gaseous Hf(NMe2)3(OAc), name: (acetato)tris(dimethylamido)hafnium by ωB97X-D3(BJ) => Hirshfeld charge on the Hf atom 0.71 e, least positive Hirshfeld charge on one dimethylamido ligand -0.18 e, most positive Hirshfeld charge on one dimethylamido ligand -0.15 e, Hirshfeld charge on the acetato ligand -0.20 e